Calculated properties

## Sb2AsS2 (C2/m)
QSGW results
least direct gap by QSGW: 0.98 eV